Calculations on Cu2 S1 Te1 (I4̄2d) with PET-MAD-S 1.6 (machine-learned potential) (remark: without LO-TO splitting) yield a highest Γ-point phonon frequency of 321 cm^-1.
With EAM (force field), we obtain for Co3 Mo2 Ni1 (P6̄m2) (remark: without LO-TO splitting) a highest Γ-point phonon frequency of 278 cm^-1.
Calculations on Ga2 Ge1 S1 (I4̄2d) (at 4 GPa) with DFT (PBEsol) (remark: without LO-TO splitting) yield a highest Γ-point phonon frequency of 308 cm^-1.
Calculations on delta′-Ti₂N (I4₁/amd) (biaxially strained by +1% in the (001) plane) with DFT (PBEsol) (remark: without LO-TO splitting) yield a highest Γ-point phonon frequency of 657 cm^-1.